aqueous oxidation of the Si-Si bond of SiH-Si under the dimer of a nine-atom cage cut from Si(100) and capped with H (a cluster model of silicon) by H2O2, etchant conc. 1 M, 3 added explicit waters, alternate to the lowest path located, single-step oxidation mechanism / LC-ωPBE-D3(BJ)/SMD//B3LYP-D4 (remark: this method missed its lab check) / Gibbs energy barrier at 25 °C (largest rise from the reactants or any minimum reached first) 158.8 kJ/mol
the aqueous oxidation of the Ge-Ge bond of Ge(GeH3)(SiH3)(OH)-GeH3 (a cluster model of SiGe) by peracetic acid, 3 further explicit waters, etchant at 1 mol/L, one-step oxidation / LC-ωPBE-D3(BJ)/SMD//B3LYP-D4 (remark: this method missed its lab check; B3LYP-D4 and ωB97M-V disagree, so the saddle may be misplaced; ωB97M-V's barriers for Ge and SiGe are far above those from measured etch rates) / Gibbs energy barrier at 25 °C (largest rise from the reactants or any minimum reached first) 157.1 kJ/mol / log10 of the Eyring rate per bond in s⁻¹ (25 °C, 1 mol/L of etchant) -14.7